* MgLiAsS4 [#82]: DFT (r2SCAN) elastic shear modulus 11 GPa, Young's modulus 29 GPa
* GaSmSb2 [#20]: DFT (r2SCAN) elastic shear modulus 38 GPa, Young's modulus 96 GPa
* Ge2Te3 [#1]: r2SCAN+rVV10 elastic shear modulus 8 GPa, Young's modulus 19 GPa
* ordered Hg0.5Cd0.5S [#122]: r2SCAN+rVV10 elastic shear modulus 15 GPa, Young's modulus 41 GPa
* TaAgO3 [#167]: DFT (r2SCAN) elastic shear modulus 74 GPa, Young's modulus 196 GPa
* Sr2B3C12PN3 [#150]: DFT (r2SCAN) elastic shear modulus 82 GPa, Young's modulus 197 GPa
* GaRh5Ti2 [#55]: DFT (r2SCAN) elastic shear modulus 108 GPa, Young's modulus 281 GPa
* CuBaK [#164]: DFT (r2SCAN) elastic shear modulus 4 GPa, Young's modulus 9 GPa